Simulation summary

compound, symmetry, functional, result
C7H7ClN2, Cc, r2SCAN+rVV10, second-order elastic constant C11 35.0 GPa; second-order elastic constant C12 14.1 GPa; second-order elastic constant C13 13.5 GPa; second-order elastic constant C22 27.2 GPa; second-order elastic constant C23 12.2 GPa; second-order elastic constant C33 20.4 GPa
Sr3Co2WO9, C2/m, r2SCAN+U, ρ_calc 6.49 g cm⁻³